Simulation summary

C2H2 adsorbed on the Al(CH3)-precovered (7.7 nm⁻²), Al/Co-terminated CoAl(110) surface, surface cell area 0.91 nm² by RPBE//rev-vdW-DF2 (remark: the same calculation in rev-vdW-DF2 missed its lab check on clean surfaces) -> adsorption energy (negative if bound) -0.60 eV, change in adsorption energy from the clean surface (positive if weaker) 1.71 eV
CH3 adsorbed on Si-terminated NiSi2(111) precovered with 5.2 CH3 per nm², surface cell area 1.15 nm² by RPBE//rev-vdW-DF2 (remark: the same calculation in rev-vdW-DF2 missed its lab check on clean surfaces) -> adsorption energy (negative if bound) -1.82 eV, change in adsorption energy from the clean surface (positive if weaker) 0.47 eV
Ni(CO)4 adsorbed on the CO-precovered (6.9 nm⁻²), Ni/Si-terminated NiSi(111) surface, surface cell area 1.16 nm² by rev-vdW-DF2 (remark: this method missed its lab check on clean surfaces; the surface itself rearranges) -> adsorption energy (negative if bound) -0.43 eV
NH3 adsorbed on Ir(211) precovered with 1.6 (Cp) per nm², 1.82 nm² cell by rev-vdW-DF2 (remark: this method missed its lab check on clean surfaces) -> adsorption energy (negative if bound) -1.19 eV